Computed values

PET-OMAD-S (machine-learned potential) run on Rb2K2AuBr2Cl (P2/m), +1.2% biaxial strain in the (001) plane finished: atomic volume = 37.2 Å³/atom
AM05 run on Sr3RuS6 (R-3c) (remark: doubtful: it includes the strain energy of another functional's geometry) finished: enthalpy of formation = -1.21 eV atom⁻¹
HSE06 run on Au1 Br6 Ta1 (R3̄) finished: atomic volume = 30.0 Å³/atom
PET-OMAD-S (machine-learned potential) run on Li2ZnGeSe4 (Pmn21) finished: enthalpy of formation = -0.75 eV atom⁻¹